First-principles data

Crystal; Case; Functional; Remark; Infrared band strength per cell for out-of-plane polarisation [km/mol]
α-cristobalite SiO₂(101) with a surface NH₂ density of 4.9 nm⁻²; band of the Si-N stretch of NH2 bonded to Hf and Si (one mode per cell) at the reacting site after the step N-H* + Hf(NEtMe)4 → N-Hf(NEtMe)3* + HNEtMe, lateral cell size 1.6 nm²; DFT (PBEsol); "not checked against measurements; one of several forms of this termination; the product may have lower forms; less sure, as it couples to atoms that were held"; 67